First-principles data

| crystal | symmetry | system | method | remark | result |
|---|---|---|---|---|---|
| trigonal NbB2 | P-3m1, no. 164 | B-site O (O_B), 1 out of 36 | HSE06 | - | DOS within ~0.4 eV of E_F 0.274 states/eV per atom |
| trigonal In2PSb | P-3m1, no. 164 | (10-10) slab, d_slab = 3.4 Å | PBEsol+D3(BJ) | doubtful | DOS within ~0.2 eV of E_F 0.416 states/eV per atom |
| orthorhombic Ta6NbN7 | Amm2, no. 38 | neutral N vacancy (V_N) (site 4 of 4), vs. pure elements, 28 atoms/cell | PET-MAD-S 1.6 (machine-learned potential) | - | defect formation energy 3.40 eV |
| tetragonal Ag9Zn2Ga | P4/mmm, no. 123 | neutral Zn antisite on the Ag site (Zn_Ag) (site 4 of 4), 24-atom simulation cell | r2SCAN | - | DOS within ~0.4 eV of E_F 0.275 states/eV per atom |
| tetragonal FeMnAl2 | P4/mmm, no. 123 | neutral Al antisite on the Mn site (Al_Mn), 32-atom simulation cell | r2SCAN | doubtful | DOS within ~0.4 eV of E_F 0.515 states/eV per atom; spin polarization near the Fermi level -31.12 %; net μ_spin per cell 27.33 μB; maximum site-projected spin moment 3.328 μB |
| trigonal PtSeTe | P3m1, no. 156 | neutral Pt vacancy (V_Pt) (site 3 of 5), vs. pure elements, 45 atoms/cell | rVV10 | - | defect formation energy 1.89 eV |
| hexagonal TiNiSi | P-62m, no. 189 | (10-10) slab, d_slab = 10.5 Å | HSE06 | - | work function 3.56 eV |
| monoclinic WMoSSe3 | Pm, no. 6 | - | HSE06@PBE | - | theoretical min. direct gap 1.653 eV |